DFT results

NF3 adsorbed on hydroxylated wurtzite ZnO(10-10), with 3.0 terminal OH, 3.0 bridging OH and 3.0 H2O per nm² (coverage 0.75 per nm², intact) was studied in RPBE-D3//r²SCAN+rVV10 (remark: not checked against measurements; at best metastable, as a reacted form is lower in r2SCAN+rVV10), where its adsorption energy (negative if bound) equals -0.13 eV.
A Ga atom (bonded to 4 O; 3.28 Å from the defect) at an O vacancy holding one H (charge +1; as H on metal; the missing O was bonded to 3 Ga; nearest metals Ga at 1.8 Å, Ga at 1.8 Å, Ga at 2.6 Å, Ga at 3.1 Å and Ga at 3.4 Å) in amorphous Ga2O3 was studied in r²SCAN (remark: not checked against measurements; a learned potential made the glass; without the cell's charged background, about 0.2 eV higher per unit of positive charge; with the core hole its sign may differ), where its initial-state Ga 1s binding-energy shift (relative to its element's mean in the defect-free film) equals 0.03 eV and its initial-state Ga 1s binding-energy shift (relative to the same atom without the defect) equals 0.13 eV.
Within ωB97M-V//ωB97X-D3(BJ), the gas-phase protolysis Ir(MeCp)(cod) + HCOOH → Ir(HCOO)(cod) + MeCpH (MeCpH: 1-methylcyclopentadiene, cod: 1,5-cyclooctadiene) (remark: this method missed its lab check on activation energies; part of the path wasn't followed, so the barrier may be higher) is found to have an activation enthalpy at 298 K (from separated reactants, singlet path) of 116.4 kJ/mol.
SiH2Cl2(ads) → SiH2Cl(ads) + Cl(ads) on Si-terminated IrSi(011) (axes b < a < c) was studied in optB88-vdW//rev-vdW-DF2 (remark: the same calculation in rev-vdW-DF2 missed its lab check; no saddle was found on the path; further bonds break past the saddle), where its energy of the proposed path's top above the adsorbed reactant equals 0.01 eV and its energy of the proposed path's top relative to the gas-phase reactant equals -0.48 eV.